When hexagonal ZnO (P63mc) in which Hf substitutes for 1.39% of the Zn (dopant concentration 5.9×10²⁰ cm⁻³) (periodically repeated neutral dopants, lattice constants fixed at the undoped r2SCAN values, no SOC) is calculated with TASK on r²SCAN geometries (remark: not checked against measurements), the rigid-band E_F − E_CBM of the pure host at equal electron concentration is 1.139 eV and the DOS(E_F) of the pristine host under equivalent rigid-band electron doping is 2e+21 per eV per cm³.
We ran optB88-vdW//rev-vdW-DF2 on ring-C5 adsorbed on Ru(10-15) (ring-C5: a ring of bare carbon atoms) (remark: the same calculation in rev-vdW-DF2 missed its lab check) and found that its formation energy (reference species: CH₄(g), H₂(g)) is 8.73 eV.
We ran r²SCAN on r²SCAN+rVV10 geometries on a free-standing (111) film of 5 cation layers cut from polar orthorhombic (Pca21) Hf0.5Zr0.5O2 (polar axis c, Hf and Zr in alternate planes, with 6 H2O taken up on each face per 45 Å² cell) (remark: the same calculation in r2SCAN+rVV10 missed its lab check; includes the effect of the field from its faces' net charge) and found that its integral adsorption energy per H₂O, starting from the uncovered film (negative for exothermic uptake) is -0.975 eV.
We ran scalar-relativistic Hartree-Fock on an isolated pair of neutral H and Se atoms (lowest electronic state found, relative to the separate atoms) (remark: not checked against measurements) and found that its energy relative to the separated atoms at R = 0.6 Å is 48.78 eV, its energy relative to the separated atoms at R = 0.7 Å is 28.41 eV, its energy relative to the separated atoms at R = 0.8 Å is 15.82 eV, its energy relative to the separated atoms at R = 0.9 Å is 8.064 eV, its energy relative to the separated atoms at R = 1 Å is 3.344 eV and its energy relative to the separated atoms at R = 1.1 Å is 0.539 eV.
When the complex formed by the oxygen self-interstitial and a substitutional tin impurity at the silicon site in α-quartz silica (space group P3₂21) (charge +2, spin 1, about C1 symmetry, nucleus: O with 2 Si at 1.57 to 1.65 Å, 3.43 Å from the atom with the most spin) is calculated with r²SCAN on HSE06 geometries, the eQV_zz/h at the ¹⁷O nucleus is -4.76 MHz and the Voronoi spin population of the atom is 0.020 electrons.
When a Ga atom (neighbours O at 1.84, 1.86, 1.86, 1.94 and 2.10 Å; nearest metal Ga at 2.87 Å; 4.7 Å from the defect) at an O vacancy holding one H (charge 0; as H on metal; the missing O was bonded to 3 Ga; nearest metals Ga at 1.4 Å, Ga at 1.8 Å, Ga at 2.6 Å, Ga at 3.4 Å and Ga at 3.5 Å) in non-crystalline Ga₂O₃ is calculated with LAK on r²SCAN geometries (remark: not checked against measurements; a learned potential made the glass; the isotropic part lacks core polarization; this form is never the stable one in HSE06), the isotropic hyperfine parameter for ⁶⁹Ga is 58.8 MHz, the ⁶⁹Ga hyperfine tensor principal component with the smallest absolute value is 55.9 MHz, the ⁶⁹Ga HFC tensor principal value of intermediate magnitude is 56.0 MHz and the ⁶⁹Ga hyperfine coupling A_zz (largest-magnitude principal value) is 64.5 MHz.
We ran r²SCAN+rVV10 on monoclinic HfO₂, space group P21/c, doped with beryllium (6.25% of cation sites) and containing 3.12% compensating oxygen vacancies (zero pressure, one Hf₃₀Be₂O₆₂ SQS) and found that its Born effective charge Z* of Be (average) is 1.99 e, its Born effective charge Z* of Hf (average) is 5.05 e and its Born effective charge Z* of O (average) is -2.51 e.
When substitutional Ag on the Ta site in amorphous TaC (mean value over the sites sampled) is calculated with RPBE on r²SCAN geometries (remark: not checked against measurements; a learned potential made the glass; other atoms move most in some hops; some hops don't start from their lowest state; only 2 sites gave a value; sites were chosen for an easy hop of the host's atom), the migration barrier into a neighboring Ta vacancy is 0.38 eV.
When the reaction Hf(CH3)* + F* + Al(CH3)3(g) → Hf(CH3)2* + AlF(CH3)2(g) at a top Hf atom (originally bonded to 6 F) on HfF₄ in the amorphous phase (surface unit cell of 1.39 nm²) is calculated with r²SCAN+rVV10 (remark: not checked against measurements; one site of one small amorphous model), the energy of reaction for ligand uptake is 0.30 eV.
We ran r²SCAN+rVV10 on an M-phase (P21/c) ZrO₂ (110) film with 8 layers of metal ions and vacuum on both sides (2 O replaced by 2 F apiece on each surface per 39 Å² cell) (remark: not checked against measurements; the k-mesh can miss a band edge) and found that its ionisation energy (mean of both faces) is 9.70 eV, its mean electron affinity of the two faces is 5.33 eV and its calculated energy band gap (counting any surface states) is 4.37 eV.
We ran rev-vdW-DF2 on r²SCAN+rVV10 geometries on Bi single atom on freestanding graphene with a V_6 hole (one C6 ring removed) edged by 6 substitutional O atoms (remark: the same calculation in r2SCAN+rVV10 missed its lab check; the top is a crossing of two electronic states) and found that its transition-state energy relative to the isolated atom, for passage through the sheet is 0.84 eV and its saddle-point energy for permeation through the sheet, relative to an adatom on the pristine sheet is 1.02 eV.
We ran r2SCAN on N-doped monoclinic HfO₂ (P21/c) with N on 3.12% of anion sites and charge-compensating vacancies on 1.56% of O sites (relaxed lattice, Hf₃₂O₆₁N₂ simulation cell) (remark: not checked against measurements) and found that its average high-frequency dielectric constant ε_∞ is 4.62.
When the reaction Al(CH3CH(CH3)O)(N(CH3)2)2* → Al(N(CH3)2)2* + CH3CH(CH3)O* on Al-terminated γ-TiAl(110) is calculated with harmonic transition-state theory on RPBE//rev-vdW-DF2, the decadic logarithm of the forward rate coefficient in s⁻¹ at 200 °C is 7.1, the decadic logarithm of the forward rate coefficient in s⁻¹ at 300 °C is 8.2, the decadic logarithm of the forward rate coefficient in s⁻¹ at 400 °C is 9.1, the log₁₀(k_−1/s⁻¹), reverse step, per site with θ = 1 for each reacting adsorbate, T = 300 °C is 5.0 and the base-10 logarithm of the reactive sticking coefficient at 300 °C is -2.9.
We ran PBE0-D3(BJ)//ωB97X-D3(BJ) on the AlCl₃ + AlCl₃ dissociation channel of the isolated Al₂Cl₆ molecule (remark: not checked against measurements) and found that its energy required to break the bond at T = 0 K is 1.40 eV.
When the reaction B-C + NH3 → B-NH2 + H-C of one molecule with one B-C bond in amorphous Si₂₈B₂₄N₅₄C₈H₁₀ cell representing SiBCN with 8 at.% H (at one 1.57 Å bond picked as typical, with the attacked B bonded to 2 N and 1 C, and the leaving C to 2 B and 2 Si at angles of 108°, 113° and 114° to the bond, at the transition state) is calculated with r²SCAN+rVV10 (remark: the glass is a bond-switching model), the attacked-B Bader charge is 2.28 e, the Bader charge of the leaving carbon is -2.62 e, the Bader charge on the N atom of the molecule is -1.52 e and the Bader charge on the transferred H atom is 0.40 e.
We ran PBEsol + Boltzmann transport on fluorite CoSi2(110) with a flat, clean surface (120 Å² surface supercell) (remark: the same calculation in r2SCAN missed its lab check on pure metals; the bare face reconstructs in this cell) and found that its diffuse scattering fraction 1 - p (0 for specular scattering) is 0.303, its current-direction-averaged slope of film resistivity versus inverse thickness per surface, thick-film limit is 5.13 μΩ cm nm, its Δρ·d per surface, thick-film limit, I ∥ [11̄0] is 1.84 μΩ cm nm, its Δρ·d per surface, thick-film limit, I ∥ [001] is 8.47 μΩ cm nm, its fraction of drift momentum lost in electron scattering, 1 - p, before relaxation (0 if specular) is 0.233 and its surface-scattering contribution to the resistivity–thickness product per surface, thick-film limit, for fully diffuse scattering (p = 0) is 16.96 μΩ cm nm.
We ran LAK on r²SCAN geometries on hexagonal ZnO (P63mc) in which H substitutes for 2.08% of the O (dopant concentration 8.8×10²⁰ cm⁻³) (periodic dopant array, charge state q = 0, cell fixed to the undoped r2SCAN lattice, local symmetry 3m, no SOC) (remark: not checked against measurements; another form is close in energy, and other methods may prefer it) and found that its cell volume times rms matrix element of the dopant potential between conduction states separated by 0.60 Å⁻¹ and lying 1.05 eV from the band edge is 150 eV Å³.
When H₂O(a) → OH(a) + H(a) on TiN(100)-N/Ti is calculated with rev-vdW-DF2 (remark: not checked against measurements), the surface reaction energy ΔE, each adsorbate in its own cell is -0.07 eV.
We ran RPBE//PBE0-D3(BJ) on the gas-phase reaction Mo2Cl8 → 2 MoCl4 (remark: not checked against measurements; a ground state's spin is unsure) and found that its heat of dissociation at 298 K is -21.7 kJ/mol.
When the second intermediate in the aqueous cleavage of the Si-O bond of SiF3-OSi(CH3)3 (a cluster model of a silylated oxide or low-k film) by F⁻ (3 further explicit waters, etchant at 1 mol/L, associative path; at this point: adduct) is calculated with B3LYP-D4/C-PCM, the Si–O_LG distance (LG: leaving group) is 1.721 angstrom.
We ran r2SCAN on an O atom (bonded to 3 In and 1 Zn; 2.92 Å from the defect) at an O vacancy (charge 0; the missing O was bonded to 4 Zn; nearest metals Zn at 1.5 Å, Zn at 1.8 Å, Zn at 1.9 Å, Zn at 3.2 Å and Zn at 3.3 Å) in amorphous In-Ga-Zn oxide (In:Ga:Zn = 1:1:4) (remark: such values missed their lab check; a learned potential made the glass) and found that its ¹⁷O C_Q is 3.18 MHz and its asymmetry η_Q of the quadrupole coupling tensor is 0.55.
When a C atom (in C2H6Al; bonded to 3 H and Al) of reacted AlMe3 (split into C2H6Al (on O and Zn) and CH3 (on In)) on clean a-InGaZnO₄ slab (at a coverage of 0.86/nm²) is calculated with r²SCAN+rVV10 (remark: one small patch, and a learned potential made the glass; other products may be lower), the smallest bond length d(C–H) is 1.09 angstrom, the longest C–H bond is 1.10 angstrom, the C–Al bond length is 1.95 angstrom and the vertical distance above the highest heavy atom of the adsorbate-free surface is 1.0 angstrom.
When gaseous Mo(cod)(CO) (name: carbonyl(1,5-cyclooctadiene)molybdenum) is calculated with PBE0-D3(BJ)//ωB97X-D3(BJ), the singlet–triplet electronic energy gap (E_T − E_S) is 0.14 eV.
When the reaction Al* + F* + Ga(NMe2)3(g) → Al(NMe2)* + GaF(NMe2)2(g) at a top Al atom (originally bonded to 5 F) on α-AlF3(01-12) at its fivefold site (1.92 nm² cell) is calculated with rev-vdW-DF2//r²SCAN+rVV10 (remark: not checked against measurements; a state may be metastable), the energy of reaction for ligand uptake is 0.47 eV.
We ran PBEsol (partly with r²SCAN force constants) + T-matrix and Boltzmann transport on a fluorine interstitial defect in c-boron nitride (defect charge -1, concentration 1e20 cm⁻³, carrier-phonon scattering not included) (remark: the same calculation in r2SCAN missed its lab check on dopants that give free carriers; the defect's scattering is probably a little low) and found that its mean defect scattering rate of 3 THz phonons is 0.56 ns⁻¹, its mean defect scattering rate of 4 THz phonons is 1.9 ns⁻¹, its mean defect scattering rate of 6 THz phonons is 13 ns⁻¹, its mean defect scattering rate of 8 THz phonons is 280 ns⁻¹, its mean defect scattering rate of 12 THz phonons is 130 ns⁻¹ and its mean defect scattering rate of 16 THz phonons is 170 ns⁻¹.
When the Ti-Ti pair (Ti on Al's site) in CuAl2 (space group I4/mcm) (θ phase structure, 96-site supercell, 5.04 Å apart, on lattice sites 4.74 Å apart, sharing 1 host neighbour) is calculated with RPBE on rescaled r²SCAN geometries (remark: not checked against measurements; may not be converged with the k-mesh), the binding energy (positive for attraction) is 0.007 eV.
We ran LAK on r²SCAN geometries on an O atom (bonded to 1 In and 3 Zn; 3.35 Å from the defect) at an O vacancy (charge +2; the missing O was bonded to 3 In and 1 Zn; nearest metals Zn at 1.9 Å, In at 1.9 Å, In at 2.6 Å, In at 2.9 Å and In at 3.0 Å) in a-In–Ga–Zn–O with cation ratio In:Ga:Zn = 3:1:2 (remark: such values missed their lab check; a learned potential made the glass) and found that its ¹⁷O C_Q is 2.58 MHz.
We ran B2GP-PLYP-D3(BJ)//ωB97X-D3(BJ) on the dissociation of gaseous TiCl₄(PH₃) into TiCl₄ and PH₃ (remark: not checked against measurements) and found that its energy required to break the bond at T = 0 K is 0.25 eV.
We ran PBEsol on yttrium-doped Al₀.₆₇Sc₀.₃₃N, hexagonal BN-like polymorph with planarity enforced, 8.33% cation-site doping (zero pressure, one Al₂₈Sc₁₆Y₄N₄₈ SQS) (remark: the same calculation in HSE06 missed its lab check) and found that its calculated energy band gap (counting any defect levels) is 1.17 eV.
We ran r2SCAN on a Si dangling bond with mixed back-bonding (two C, one N) near nitrided-SiO2-covered 4H-SiC(11-20) (0.6 Å into the 4H-SiC from interface 1, total charge 0, reaction: Si-H + H2O → Si-OH + H2) (remark: one path at one site in one model; not checked against measurements) and found that its ΔE‡ (forward) is 1.07 eV, its activation energy of the reverse reaction is 1.50 eV and its reaction energy ΔE_r (E_FS − E_IS) is -0.43 eV.
When the aqueous cleavage of the Si-O bond of Si(NH2)3-OSiH3 (a cluster model of silicon oxynitride) by acid hydrolysis with H3O⁺ (3 further explicit waters, etchant at 1 mol/L, associative path) is calculated with ωB97M-V/SMD//B3LYP-D4 (remark: this method missed its lab check; the change with temperature is unreliable; probably overstates the barrier, as another protonated group would leave first), the Gibbs free energy of activation ΔG‡ at 80 °C for the greatest climb from the reactants or any previously reached minimum is 104.9 kJ/mol, the log₁₀(k_TST/s⁻¹) per bond (80 °C, [etchant] = 1 M) is -2.6, the Gibbs free energy of activation ΔG‡ at 160 °C for the greatest climb from the reactants or any previously reached minimum is 107.0 kJ/mol and the log₁₀(k_TST/s⁻¹) per bond (160 °C, [etchant] = 1 M) is 0.1.
We ran PBE0-D3(BJ)//ωB97X-D3(BJ) on gaseous RuCl2Br⁺ (triplet, cation of: bromodichlororuthenium) (remark: a ground state's spin is unsure) and found that its E_el(quintet) − E_el(triplet) is 0.01 eV.